tetragonal Ga3Ge4Sr2Zn (No. 115)
functional: r2SCAN
ωp: 5.55 eV
RMS Fermi velocity: 11.4 ×10⁵ m/s
ρ·λ: 19.7 ×10⁻¹⁶ Ω m²
minimum unscreened plasma frequency: 1.18 eV
largest principal value of ωp: 6.75 eV
product of resistivity and electron mean free path along the most favourable axis: 13.6 ×10⁻¹⁶ Ω m²